According to MACE-MPA-0 (machine-learned potential), hexagonal KCo2In9 [#191] (+1.5% biaxial strain in the (10-10) plane) has an energy relative to the unstrained cell of 2.056 meV/atom and a mean in-plane stress, positive in tension of 0.868 GPa.